{"compound": "InAl3P4", "space_group": "P-43m, No. 215", "system": "Rh_Al, chemically ordered alloy", "method": "r²SCAN with HSE06 band edges", "zero-phonon line energy E_ZPL for capture of an electron by the defect with charge +1 [eV]": 1.59, "E_rel (e⁻ capture at q = +1) [eV]": 0.16, "average vibrational quantum for electron capture by a centre of charge +1 [meV]": 36, "HR factor S, lower limit (e⁻ capture, charge state +1)": 4.4, "classical electron capture barrier for charge state +1 [eV]": 3.16, "emission FWHM at 300 K for electron capture in charge state +1 [eV]": 0.23}
{"compound": "Ta2N (tantalum heminitride)", "space_group": "P-3m1, No. 164", "system": "freestanding 0.98 nm (0001) film, 6 atomic planes, Ta termination top and bottom, bulk-truncated d12(Ta–N) = 1.26 Å, 300 K, I ∥ [11-20]", "method": "r2SCAN", "remark": "not checked against measurements", "width-normalized ballistic conductance [G₀/nm]": 7.42, "ballistic Landauer conductance per cross-sectional area G/A [×10¹⁵ S/m²]": 0.587, "area-normalized ballistic conductance relative to bulk": 0.835, "conductivity relative to bulk at the same constant relaxation time": 0.656}
{"compound": "Ag(111) (clean surface)", "system": "ordered monolayer of the carboxylic acid C7H6O2 (R-COOH → RCOO* + ½ H2, R = phenyl)", "method": "rev-vdW-DF2", "remark": "not checked against measurements; a small difference, which magnifies errors", "differential reaction energy per molecule from 3.47 to 3.97 molecules/nm² (negative = favorable) [eV]": -1.2, "differential reaction energy per molecule from 3.97 to 4.63 molecules/nm² (negative = favorable) [eV]": -1.2}
{"compound": "Ti2CN", "space_group": "I4_1/amd, No. 141", "system": "Cl_i, another low site, Cl takes a site of N and pushes that atom out, Cl next to 6 Ti and 7 C and 4 N, one N atom moved from its own site to a site of C, host C displaced off the lattice sites, 0.03 Å from the nearest ideal N site", "method": "r2SCAN", "remark": "rough, from a coarse k-mesh", "trace of the relaxation volume tensor [Å³]": 22.2}
{"compound": "monoclinic zirconium oxide", "system": "Cl_O-F_i associate, charge +1, spin 1/2, on the O site with 3 Zr at a mean 2.09 Å, about C1 symmetry, nucleus: O with 3 Zr at 2.04 to 2.14 Å, 2.57 Å from the atom with the most spin", "method": "HSE06", "remark": "this charge is never the stable one", "a_iso(¹⁷O) [MHz]": -5.97, "electron–nuclear dipolar coupling constant T for ¹⁷O (A∥ = A_iso + 2T) [MHz]": -4.08, "¹⁷O CQ [MHz]": -0.86, "η_EFG": 0.44, "atomic spin population (Voronoi partitioning) [electrons]": 0.021, "s-projected spin magnetization within the atom's PAW sphere [electrons]": 0.001}
{"compound": "hydroxylated α-Al2O3(0001), with 15.3 bridging OH per nm²", "system": "Al atom (in C4H10AlO2; bonded to 2 O, and to 3 O of the surface) of the adsorbed product of the step O-AlMe(OiPr)* + H2O2 → O-Al(OMe)(OiPr)* + H2O (earlier: AlMe2(OiPr) monomer binds at O-H and loses Me as CH4), coverage 0.73 per nm²", "method": "HSE06 ΔSCF on r²SCAN+rVV10 geometries", "remark": "its lab check passed, but had no case like this; the product may have lower forms", "Al 2p3/2 CLS relative to the substrate component [eV]": 0.17}
{"compound": "bare, unpassivated (101) surface of the anatase polymorph of TiO2", "system": "surface Ti atom (bonded to 5 O, and to N of the adsorbate; 0.8 Å below the adsorbate-free surface's top heavy atom) beside intact adsorbed aniline, surface coverage 0.86 nm⁻²", "method": "HSE06 ΔSCF on r²SCAN+rVV10 geometries", "remark": "its calibration, in a metal, may not carry over; less sure, as electrons probably drifted into a level that the hole pulls down; less sure for a transition metal in a compound", "Ti 2p3/2 core ionization energy (relative to the vacuum level of the surface with no adsorbate, calibrated using one experimental peak) [eV]": 463.49}
{"compound": "clean GaSb(110) surface", "system": "reaction Sb2(g) → Sb2* (adsorption of a growth species), 1.58 nm² surface cell", "method": "RPBE//r²SCAN+rVV10", "remark": "not checked against measurements", "E_ads (negative for exothermic adsorption) [eV]": -1.12}